DFT results

Ca2Ni21B6(100) surface [Fm-3m, cubic]
functional: r2SCAN
remark: on (100), with the saddle 1.60 eV below the gas
barrier to splitting gaseous CO2 in r2SCAN: 0.00 eV

LaZn2Al2(112) surface [I4/mmm, tetragonal]
functional: r2SCAN
remark: on (112), with the saddle 0.78 eV below the gas
barrier to splitting gaseous CO2 in r2SCAN: 0.00 eV

ScNi6Ge4 [R-3m], (0001) surface
functional: r2SCAN
remark: on (0001), C next to Ni, O to Ge and Ni
barrier to splitting gaseous CO2 in r2SCAN: 0.84 eV
barrier to splitting adsorbed CO2 in r2SCAN: 0.91 eV
transition-state energy for splitting CO2 in r2SCAN: 0.84 eV

ZrVN(001) surface [P4/nmm, tetragonal]
functional: r2SCAN
remark: on (001), next to Zr
barrier to splitting gaseous CO2 in r2SCAN: 0.26 eV
barrier to splitting adsorbed CO2 in r2SCAN: 1.14 eV
transition-state energy for splitting CO2 in r2SCAN: 0.26 eV
energy of CO2's fragments side by side in r2SCAN: 0.12 eV

NiPdSi(11-21) surface [P-62m, hexagonal]
functional: r2SCAN
remark: on the NiSi side of (11−21), C nearest to Ni, O to Si
barrier to splitting gaseous CO2 in r2SCAN: 0.353 eV

LiCu3Si(001) surface [Cmcm, orthorhombic]
functional: r2SCAN
remark: on (001), C next to Cu, O to Li and Si
barrier to splitting gaseous CO2 in r2SCAN: 0.205 eV

chalcopyrite CdGeAs2(100) surface
functional: r2SCAN
remark: on (100), C nearest to Cd, O to Ge
barrier to splitting gaseous CO2 in r2SCAN: 1.017 eV

Ni2Si(210) surface [Pnma, orthorhombic]
functional: r2SCAN
remark: on (210), C nearest to Ni, O to Si
barrier to splitting gaseous CO2 in r2SCAN: 0.596 eV

ScInSn(116) surface [I41/amd, tetragonal]
functional: r2SCAN
remark: on (116), with the saddle 0.47 eV below the gas
barrier to splitting gaseous CO2 in r2SCAN: 0.00 eV